Simulation summary

crystal & case & theory & remark & ΔV$_{vac}$ relative to the unmodified surface, referenced to the bulk-like potential in the slab interior [eV] \\
\hline
initially bare WO$_3$(001) (monoclinic phase), 3.7 O/nm² exchanged, 2 Br in for every O out & surface area of 1.08 nm² per cell & HSE06//r²SCAN+rVV10 & - & 0.12 \\
diamond(111), with one H on each top C atom, after replacing 9.1 H per nm² by F & 0.88 nm² cell & r²SCAN+rVV10 & this method missed its lab check on level shifts & 2.59 \\